TaPd2 (Immm), (001) biaxial strain, ε = +2.4% / optPBE-vdW / lowest q = 0 optical phonon frequency ν_opt (minus sign if imaginary) 100.1 cm⁻¹
ordered W0.5Mo0.5S1.5Te0.5 (P3m1) / HSE06+D3(BJ) (remark: without LO-TO splitting) / top zone-centre optical mode 489 cm⁻¹
Ti3Nb2Zn (Cmmm) / WC / electronic DOS in a window of about ±0.2 eV centered on the Fermi energy 1.333 states/eV per atom
BeZn3Se3Te (R3m) / r2SCAN (remark: without LO-TO splitting) / top zone-centre optical mode 482 cm⁻¹
ordered Cd0.5Hg0.5Se0.25S0.5Te0.25 (Pm) / r2SCAN / volume per atom 29 A^3/atom
LaFe2Si2 (I4/mmm) / WC (remark: without LO-TO splitting) / top zone-centre optical mode 423 cm⁻¹
Zr2InC (R-3m) / LDA (VWN) / electronic DOS in a window of about ±0.2 eV centered on the Fermi energy 0.306 states/eV per atom / mean magnitude of the group velocity on the Fermi surface 5.174 10⁵ m/s
MgCd4O5 (I-4), -1.5% uniaxial strain along [001] / HSE06 / theoretical lowest direct band-gap energy E_dir 1.640 eV / energy difference ΔE with respect to the unstrained lattice 0.363 meV atom⁻¹ / uniaxial stress σ (positive in tension) -0.489 GPa